Computed values

* tetragonal WNi3Ga2 (P4/mmm, No. 123): PET-OMat-S (machine-learned potential) GH 46.68 GPa, aggregate Young's modulus Y (VRH) 128.8 GPa, elastic stiffness constant C11 240.1 GPa, elastic stiffness constant C12 136.6 GPa, elastic stiffness constant C13 170.8 GPa, elastic stiffness constant C33 179.6 GPa
* ZrTiPt2Si2 (P-4m2), -2.4% biaxial strain in the (100) plane: MS1 volume 17 Å³ per atom